Crystal, Space group, Case, Functional, Remark, Result
YAlCO, "R-3m, No. 166", "(11-20) facet, film thickness 5.2 Å", N12, -, ionization energy 2.97 eV
CoPt6Ni5, P4/mmm, "neutral Ni vacancy (site 3 of 3), 48-atom cell", r²SCAN+rVV10, -, electronic density of states near the Fermi level (within about 0.4 eV) 0.947 states/eV per atom; spin polarisation of the electronic states near the Fermi level -59.35 %; net spin magnetic moment per cell 35.51 Bohr magnetons; maximum atom-resolved spin moment 2.318 Bohr magnetons
Ta2NbMo3, P4/mmm, "(110) surface, 9.0 Å film", PBEsol, -, calculated E_gap 0.00 eV
rh-indium sesquioxide, -, "(0001) facet, film thickness 9.7 Å", PBEsol+D3(BJ), doubtful: it includes the strain energy of another functional's geometry, surface energy per unit area 1.56 J/m2
ZrRuI6, "P31m, No. 157", "titanium substitutional on zirconium, 1 in every 6 substituted", SCAN+rVV10, doubtful: it includes the strain energy of another functional's geometry, substitution energy E_sub 0.99 eV
Y4P3Se, I4/mmm, "neutral P interstitial, 32-atom cell, from the pure elements", r²SCAN+SOC, -, defect formation energy 3.40 eV
In2GaSb3, "P3m1, No. 156", "mercury substitutional on gallium (site 1 of 2), 1 in every 8 substituted", HSE06, doubtful: it includes the strain energy of another functional's geometry, substitution energy E_sub 0.73 eV
ordered BiSe0.75S1.25, "Cm, No. 8", -, rMS-RPBEl, doubtful: it includes the strain energy of another functional's geometry, formation energy referenced to the C2/m phases of BiSe2 and BiS2 7.136 meV/atom